| formula | space group | case | functional | ionisation energy [eV] |
|---|---|---|---|---|
| Cu2O3 | #43 | (110)-oriented surface, slab thickness = 14.9 Å | HSE06 | 8.16 |